Computed values

PET-OMat-S (machine-learned potential) gives Ca3MoO6 (space group R-3, #148) a K0 of 105 GPa.

hybrid DFT (HSE06) predicts that CdRhNiHg (space group F-43m, #216) has a K0 of 142 GPa.

PET-MAD-S 1.6 (machine-learned potential) predicts that TaTi5C3 (space group R3) has a K0 of 157 GPa.

hybrid DFT (HSE06) gives Ni4AlGe3 (space group Im-3m, #229) a K0 of 159 GPa.